Simulation summary

Formula	Symmetry	Method	Energy of formation [eV per atom]
orthorhombic Eu1 In4 Pd1	Cmcm, no. 63	r2SCAN	-0.58